First-principles data

| Crystal | Space group | System | Theory | Remark | Result |
|---|---|---|---|---|---|
| La2YRhPd2Sn3 | - | (010) film, about 13 Å thick ({10-10} on the underlying hexagonal axes), with Lu for the outermost La | PBEsol | - | DOS within ~0.2 eV of EF 0.615 states/eV per atom |
| (001) Sc6FeZn5 surface | No. 71 | thickness t = 13.7 Å | PBEsol | - | DOS within ~0.2 eV of EF 0.838 states/eV per atom |
| (11-20) CaYSeS surface | No. 160 | thickness t = 4.0 Å | r2SCAN | - | DOS within ~0.2 eV of EF 0.833 states/eV per atom |
| (11-20) Ti2PtCuAl2 surface | No. 187 | thickness t = 4.3 Å | WC | - | DOS within ~0.2 eV of EF 1.433 states/eV per atom |
| (010) Cu2Zn3 surface | No. 43 | thickness t = 9.2 Å | r2SCAN | - | DOS within ~0.2 eV of EF 0.312 states/eV per atom |
| Y5SnSe4 | No. 87 | - | HSE06 | - | DOS within ~0.2 eV of EF 0.381 states/eV per atom |
| (010) Ag2GaS3 surface | No. 9 | thickness t = 17.9 Å | HISS | - | DOS within ~0.2 eV of EF 0.471 states/eV per atom |
| (101) NbV4Mn5 surface | No. 123 | thickness t = 8.5 Å | PBEsol | - | DOS within ~0.2 eV of EF 0.891 states/eV per atom |
| Nb3C2 | R-3c | (0001) surface, 15.0 Å film | PBEsol | - | DOS within ~0.2 eV of EF 0.471 states/eV per atom |
| (100) SrPtZn surface | No. 129 | thickness t = 10.8 Å | HSE06 | - | DOS within ~0.2 eV of EF 0.335 states/eV per atom |
| (001) UWC2 surface | No. 62 | thickness t = 16.5 Å | HSE06 | - | DOS within ~0.2 eV of EF 0.422 states/eV per atom |
| Ca2Mg3Ir | P63/mmc | (10-10) surface, 15.3 Å film | vdW-DF-cx | - | DOS within ~0.2 eV of EF 0.610 states/eV per atom |
| Sc2RuZn2 | No. 139 | - | HSE06 | doubtful | DOS within ~0.2 eV of EF 0.243 states/eV per atom |
| YAu2Ga2 | I4/mmm | - | HSE06 | - | DOS within ~0.2 eV of EF 0.393 states/eV per atom |
| NiAu | - | (001)-oriented film, about 14 Å thick, with palladium in place of the outermost gold | MS0 | - | DOS within ~0.2 eV of EF 0.538 states/eV per atom; spin polarization near EF -35.20 %; max. atomic spin moment ms 0.961 μB |
| LaNiGe2 | Cmcm | (001) surface, 4.2 Å film | SG4 | - | DOS within ~0.2 eV of EF 0.888 states/eV per atom |
| CaTaN2 | No. 166 | - | LDA | - | DOS within ~0.2 eV of EF 0.337 states/eV per atom; average vF 5.746 10⁵ m/s |
| NbWMo | C2/m | - | r2SCAN+SOC | - | DOS within ~0.2 eV of EF 0.469 states/eV per atom |
| (110) TiW3 surface | No. 225 | thickness t = 8.9 Å | mBEEF | - | DOS within ~0.2 eV of EF 0.908 states/eV per atom |
| (110) Hf4Pd surface | No. 139 | thickness t = 6.8 Å | r2SCAN | - | DOS within ~0.2 eV of EF 0.991 states/eV per atom |
| (010) Fe3Si4 surface | No. 12 | thickness t = 3.6 Å | MS1 | - | DOS within ~0.2 eV of EF 0.437 states/eV per atom; spin polarization near EF -5.82 %; max. atomic spin moment ms 2.600 μB |
| (11-20) NiTeS2 surface | No. 166 | thickness t = 6.8 Å | PBEsol | - | DOS within ~0.2 eV of EF 0.678 states/eV per atom |
| SrAg2GaGe | No. 107 | - | OFR2 | - | DOS within ~0.2 eV of EF 0.394 states/eV per atom |
| Sc6SiSe5 | - | (010) film, about 12 Å thick ({110} on the underlying cubic axes), with Fe for the outermost Sc | MS-PBEl | - | DOS within ~0.2 eV of EF 0.204 states/eV per atom; spin polarization near EF -68.50 %; max. atomic spin moment ms 2.837 μB |